First-principles data

HSE06@PBE run on ordered Si0.5Ge0.5 (0001) surface (space group P6_3/mmc), slab thickness 6.4 Å, H-passivated finished: calculated E_gap = 2.1 eV [experiment: Si0.5Ge0.5 (alloy, amorphous): optical gap 1.43 eV (film, hydrogenated a-Si,Ge:H, about 50 at.% Ge, magnetron sputtered, Tauc plot)]
r²SCAN run on LaSH (100) surface (space group P4/nmm), 8.1 Å thin film finished: CBM depth below vacuum = 2.7 eV
r²SCAN run on SnGeSSe (11-20) surface (space group R3m), 4.0 Å thin film finished: ionization energy = 5.0 eV
GGA-PBE run on AuCoFe2 (space group Pmmm) finished: lattice constant a = 2.748 Å, cell length b = 3.509 Å, c-axis length = 5.502 Å, D_calc = 11.51 g/cm³, mean nearest-neighbour distance = 2.482 Å, separation of the closest pair of atoms = 2.338 Å
GGA-PBEsol run on Ni4LuAs2 (001) surface (space group P4_2/mnm), 7.4 Å thin film finished: work function = 4.5 eV
r²SCAN run on zinc-blende GaP (space group F-43m), Pb substituting for Ga, 1 in 16 (remark: doubtful: it includes the strain energy of another functional's geometry) finished: substitution energy = 2.6 eV
rev-vdW-DF2 run on HfRh3 (space group Pm-3m) finished: electronic density of states near the Fermi level (within about 0.2 eV) = 0.898 states/eV per atom, ⟨vF⟩ = 4.277 10⁵ m/s
r²SCAN run on GaAl3As4 (space group Amm2) finished: calculated E_gap = 1.6 eV [experiment: Ga0.25Al0.75As (alloy, F-43m): band gap 2.0 eV (300 K, indirect, Schottky barrier photoresponse)]
GGA-PBEsol run on Ge4Si3C (010) surface (space group Cm), 3.8 Å thin film finished: surface energy per unit area = 0.7 J m⁻²
HSE06@PBE run on ordered GaP0.75As0.25 (space group P-4m2) finished: calculated largest energy gap near the Fermi level = 2.004 eV, calculated E_LUMO − E_HOMO = 2.004 eV [experiment: GaP0.75As0.25 (alloy, F-43m): band gap 2.12 eV (300 K, indirect, single-crystal epitaxial film, optical measurement)]
PBE+D3(BJ) run on Nb2TaSe6 (space group C2/m), nanosheet, 2-layer finished: electronic density of states near the Fermi level (within about 0.2 eV) = 0.515 states/eV per atom
HSE06@PBE run on AlBNP (11-20) surface (space group P3m1), 6.3 Å thin film finished: CBM depth below vacuum = 3.0 eV